DFT results

According to r²SCAN, a substitutional tantalum impurity at the indium site in bixbyite In2O3 [Ia-3] (In site with C2 symmetry, charge state +2) has a smallest eigenvalue of the on-site force-constant matrix of Ta of 28.7 eV/Å², a middle eigenvalue of the on-site force-constant matrix of Ta of 31.2 eV/Å² and a Ta self-force constant along the stiffest principal axis of 32.6 eV/Å². According to HSE, a substitutional tantalum impurity at the carbon site in zinc-blende SiC (relaxed off-site Ta configuration, +1 charge state) (remark: from a small supercell, whose images affect the defect strongly) has a smallest eigenvalue of the on-site force-constant matrix of Ta of 16.3 eV/Å², a middle eigenvalue of the on-site force-constant matrix of Ta of 37.9 eV/Å² and a Ta self-force constant along the stiffest principal axis of 37.9 eV/Å². According to r²SCAN, a substitutional tantalum impurity at the aluminum site in zinc-blende AlP (charge state 0, 2 unpaired spins) has an on-site IFC of Ta (isotropic) of 16.3 eV/Å².